With PET-OMat-S (machine-learned potential), we obtain for Ti3Pt2Al intermetallic (space group P4/mmm, #123) an incompressibility of 152 GPa.
Calculations on the rubidium strontium bismuth bromide RbSrBiBr6 (space group P312, #149) with CAM-B3LYP yield a volume per atom of 43 Å^3/atom.